Simulation summary

Crystal & Symmetry & Method & Remark & E − E(P2/c ordering) [meV per atom] \\
\hline
monoclinic indium niobate & Cc, no. 9 & r²SCAN+rVV10 & - & 63.33 \\
In4HgTe3 & Pmmm & HSE06 & doubtful: it includes the strain energy of another functional's geometry & 17.62 \\
orthorhombic MoPtO4 & Pnc2, no. 30 & MS-PBEl & doubtful: it includes the strain energy of another functional's geometry & 30.00 \\
orthorhombic zinc tungstate & Pnc2, no. 30 & WC & doubtful: it includes the strain energy of another functional's geometry & 59.63 \\
InTaO4 & C2 & HSE06 & - & 43.67 \\
orthorhombic scandium tantalate & P21212, no. 18 & MACE-MPA-0+D3(BJ) (machine-learned potential) & - & 36.22 \\
orthorhombic ordered Sn0.75Ge0.25Te & Pmmm, no. 47 & r2SCAN & doubtful: the cells may differ in a second way, such as a distortion that only some of them made, so their differences needn't come from the stated change & 5.939 \\